Experiment gives BaO (Fm-3m) an ionisation energy of 5 eV (photoemission threshold).
Task: estimate the AM05 result for the (110) surface plane of rock-salt barium oxide (film 9.8 angstroms in thickness).
Answer: ionization potential 1.90 eV

Q: What does r2SCAN give for the (11-20) surface plane of TiSiC2 (P3m1) (film 6.5 angstroms in thickness)?
A: The ionization potential is 4.38 eV.

Q: What does vdW-DF-C09 give for a sheet of Sb2SeTe2 (R3m) (1 layer) (remark: doubtful)?
A: The ionization potential is 5.75 eV.

Task: estimate the PBE result for a freestanding sheet of WMoS3Se (Cm) (2-layer-thick film) (remark: doubtful).
Answer: ionization potential 5.51 eV